Computed values

orthorhombic Mo2 Nb1 V1 (Pmma)
functional: r2SCAN
ΔHf: -0.1 eV atom⁻¹

triclinic C32H16GeI2N8 (P-1)
functional: r²SCAN+rVV10
ΔHf: 0.0 eV atom⁻¹

tetragonal Ba2 O5 Ti2 (P4/mmm)
functional: r²SCAN+U
ΔHf: -3.1 eV atom⁻¹

LaNi5In (P63/mmc)
functional: r2SCAN
ΔHf: -0.3 eV atom⁻¹

Zr2Ru3Sb2 (R3m)
functional: r2SCAN
ΔHf: -0.7 eV atom⁻¹

Li2WSi2O7 (P-1)
functional: r²SCAN+U
ΔHf: -2.6 eV atom⁻¹

trigonal F6 Rb1 Rh1 Tl1 (P312)
functional: r2SCAN
ΔHf: -2.1 eV atom⁻¹

tetragonal Au1 Ga5 Y1 (P4/mmm)
functional: r2SCAN
ΔHf: -0.3 eV atom⁻¹

tetragonal Al1 Au4 Ba2 Zn3 (P-4m2)
functional: r2SCAN
ΔHf: -0.6 eV atom⁻¹

rhombohedral Al2 O7 Pb1 Sb2 (R32)
functional: r2SCAN
ΔHf: -2.1 eV atom⁻¹

monoclinic Cl8 Np1 Rb1 Tl2 (P2/m)
functional: r²SCAN+rVV10
ΔHf: -1.7 eV atom⁻¹

MgNi2O4 (Pbcm)
functional: r²SCAN+U
ΔHf: -1.5 eV atom⁻¹

FeP2O7 (P-1)
functional: r²SCAN+U
ΔHf: -2.0 eV atom⁻¹

EuCrGeO5 (Pbam)
functional: r²SCAN+U
ΔHf: -2.6 eV atom⁻¹

rhombohedral Eu2 Pd3 Si1 (R-3m)
functional: r2SCAN
ΔHf: -0.8 eV atom⁻¹

Rb2AgAlH6 (I4/mmm)
functional: r2SCAN
ΔHf: -0.2 eV atom⁻¹